{"formula": "SiO2 on Si(110)", "case": "Si atom (bonded to 4 Si at 2.35 to 2.44 Å; 1.4 Å from the defect's centre; 0.8 Å into the Si from the interface) at an O vacancy (charge 0; 0.2 Å into the amorphous SiO2 from the interface) in a stack", "xc": "PBEsol ΔSCF on HSE06 geometries", "remark": "atoms' shifts narrowly missed their lab check; one small model of the interface; the frozen core made Si's shifts 12% too large in test molecules", "EB(Si 2p, with defect) − EB(Si 2p, same atom without defect) [eV]": -0.67, "initial-state component of the Si 2p CLS vs. the same atom in the defect-free cell [eV]": -0.41, "final-state contribution to the Si 2p core-level shift relative to the same atom without the defect [eV]": -0.26}